First-principles data

Task: estimate the harmonic transition-state theory on optB88-vdW//rev-vdW-DF2 result for the reaction Si3H8* + I* → SiH3SiH2SiH2* + HI* on Si-terminated ZrSi2(021) (axes c < a < b) (remark: the same calculation in rev-vdW-DF2 missed its lab check on barriers; a pose with a barely broken bond is lower; the barrier may be too low, as DFT didn't follow the whole path).
Answer: log10 of the forward rate constant in s⁻¹ at 200 °C, per site at unit coverages -2.9, log10 of the forward rate constant in s⁻¹ at 300 °C, per site at unit coverages -0.2 and log10 of the forward rate constant in s⁻¹ at 400 °C, per site at unit coverages 1.7

Q: What does LAK on r2SCAN geometries give for an In atom (neighbours O at 2.07, 2.10, 2.18, 2.20 and 2.21 Å; nearest metal Zn at 2.98 Å; 4.49 Å from the defect) at an O vacancy (charge +1; the missing O was bonded to 1 In, 1 Ga and 2 Zn; nearest metals Ga at 1.8 Å, Zn at 1.9 Å, In at 2.5 Å, Zn at 2.8 Å and Ga at 3.6 Å) in amorphous InGaZnO4 (cooled at 3 K/ps) (remark: a learned potential made the glass; it may ionize in a larger cell; this form is never the stable one in HSE06)?
A: The s-orbital spin population in the atom's PAW sphere is 0.005 electrons, the p spin population ρ_p inside the atom's PAW sphere is 0.002 electrons and the spin-up minus spin-down d occupation in the atom's PAW sphere is 0.001 electrons.

Task: estimate the rev-vdW-DF2//r2SCAN+rVV10 result for the etch step *NbBr + *Br → NbBr2(g) (the Nb is an adatom, and takes Br from the terrace) on (110) surface of niobium carrying 3.3 Br per nm² on the terrace (lateral cell area of 1.23 nm²) (remark: not checked against measurements; the open-shell product is less sure).
Answer: reaction energy including product desorption 5.40 eV and product desorption energy 5.50 eV

Task: estimate the RPBE//r2SCAN+rVV10 result for the etch step CH3Cl(g) → CH3 (on 2 Cu) + Cl (on 2 Cu) (CH3Cl breaking its C-Cl bond) on bare Cu(110) (1.08 nm² cell) (remark: not checked against measurements; a structure isn't fully relaxed).
Answer: E(TS) − E(adsorbed state) 0.87 eV, transition-state energy relative to the separated reactants 1.06 eV, energy barrier for the back reaction 2.04 eV and maximum energy climb along the reaction path, from any state to a later one 1.06 eV

Q: What does r2SCAN give for a free-standing 1.21 nm thick (110) film of Rh (Fm-3m) (9 atomic layers, with 9.8 O atoms/nm² adsorbed in an ordered layer on the top face, 300 K, current along [1-10], by projection on atomic spheres) (remark: magnetic here, unlike the bulk, perhaps spuriously; functionals differ widely on its moments; another spin state competes)?
A: The G_ads/G_total (ballistic, adsorbed O) is 2.5 %, the fraction of the ballistic conductance carried by layer 1 from the top is 10.6 %, the fraction of the ballistic conductance carried by layer 2 from the top is 13.0 %, the fraction of the ballistic conductance carried by layer 3 from the top is 11.3 %, the fraction of the ballistic conductance carried by layer 4 from the top is 9.9 % and the fraction of the ballistic conductance carried by layer 5 from the top is 10.5 %.

Task: estimate the r2SCAN+rVV10 result for one Se atom on free-standing graphene with a six-atom hole (one ring) whose 6 rim atoms are replaced by N (at its deepest site) (remark: the spin state depends on the k-mesh).
Answer: net spin moment 0.98 Bohr magnetons

Task: estimate the HSE06 on r2SCAN+rVV10 geometries result for V_O at the 180° (100) domain wall in orthorhombic Pca2_1 ZrO2 (tetragonal order parameter of equal sign on both sides, polar layers in registry, charge q = +2, defect at (0.25, 0.75, 0.25) referred to the nonpolar parent cell, O site (CN 3), 51 Å² of wall per defect, wall moves by O shifting within its tetrahedral cation cage) (remark: not checked against measurements; depends on the cell's width).
Answer: domain-wall propagation barrier in the absence of the defect, at equal wall area 0.210 eV

Task: estimate the r2SCAN+rVV10 result for the etch step (*Si)SiCl3 + HF(g) + H2O(g) → *SiH + H2O(g) + SiCl3F(g) (HF breaking the last Si-Si back bond, with H2O as the proton's relay) on Si(111), with one H on each top Si atom (1.15 nm² cell) (remark: this method missed its lab check on barriers; a higher saddle may lie on the way; the saddle covers only a later part of the step).
Answer: E(TS) − E(adsorbed state) 1.85 eV and transition-state energy relative to the separated reactants 1.06 eV

Q: What does DD-PBE0 on HSE06 geometries give for the silicon–vacancy complex (SiC–VC) in 4H-silicon carbide (4H polytype, charge -1, spin 1/2, on the quasi-cubic site of C and the quasi-cubic site of C, about C1 symmetry, nucleus: Si with 4 Si at 2.17 to 2.22 Å, part of the defect, 3.35 Å from the atom with the most spin)?
A: The local spin population from Voronoi analysis is 0.005 electrons.

Task: estimate the DD-RSH-CAM result for a magnesium atom occupying a molybdenum lattice site (MgMo) in 3R-molybdenum disulfide.
Answer: closest magnesium–sulfur distance, charge state 0 2.50 Å, Mg off-site displacement, q = 0 0.01 Å, closest magnesium–sulfur distance, charge state -1 2.49 Å, Mg off-site displacement, q = -1 0.02 Å, closest magnesium–sulfur distance, charge state -2 2.48 Å and Mg off-site displacement, q = -2 0.01 Å

Q: What does rev-vdW-DF2//r2SCAN+rVV10 give for initially bare diamond(100), with symmetric dimers (2×1), after adsorbing 19.8 F per nm² (1.01 nm² cell) (remark: a rebuilt layer, which a real surface needn't reach; r2SCAN+rVV10 missed its lab check on level shifts; r2SCAN+rVV10's magnetism here may be an artefact; this coverage is unstable against its neighbours, or a lower structure was missed)?
A: The change in vacuum level on surface modification, aligned to the potential in the slab interior is 1.35 eV.

Q: What does r2SCAN give for decohesion between adjacent (10-11) planes in SiO2 (silica) (P3121) (low-quartz structure, puckered cut whose two faces mesh to a depth of 0.76 Å, O atoms topmost on each) (remark: the indices depend on the axes' setting, which may be turned 180° about c from the usual one)?
A: The elastic stiffness C′_33 (x′_3 along the plane normal) is 88 GPa.